When tetragonal magnesium hafnium nitride (MgHfN2) (I41/amd, no. 141) (+3.6% [100] uniaxial strain, lateral dimensions fixed) is calculated with HSE06, the computed Eg^dir is 1.771 eV.
We ran MACE-MPA-0 (machine-learned potential) on tetragonal intermetallic FeIn3 (P42/mnm, no. 136) and found that its lowest zone-center optical phonon frequency (negative if imaginary) is 31.09 cm-1.
We ran Stillinger-Weber (force field) on trigonal Hg3S2Se (P31m, no. 157) (remark: without LO-TO splitting) and found that its highest-frequency Γ mode without LO–TO splitting is 343 cm-1.
When GeSi5N8 (F-43m) is calculated with DD-r2SCANH, the computed Eg^dir is 5.502 eV.
We ran r2SCAN+D3(BJ) on tetragonal ordered Rb0.5K0.5LiSe (P4mm, no. 99) ((110) plane strained biaxially by +1.5%) and found that its ΔE vs. the undeformed cell is 2.081 meV atom⁻¹ and its mean in-plane stress (negative in compression) is 0.864 GPa.
When CoCu5 (P4/mmm) is calculated with MACE-MPA-0 (machine-learned potential), the volume per atom is 11.9 Å^3/atom.
When orthorhombic GaAl2B2N5 (Imm2, no. 44) is calculated with SCAN, the CBM effective mass is 0.42 m0.
We ran PBEsol on MnSi4 (Im-3m) and found that its volume per atom is 14.5 Å^3/atom.